Simulation summary

formula; space group; theory; remark; energy of formation [eV per atom]
trigonal In2Zr4BN; P-3m1; DFT (r2SCAN); -; -0.88
HgSnAs2; I-42d; rSCAN; doubtful: it includes the strain energy of another functional's geometry; -0.06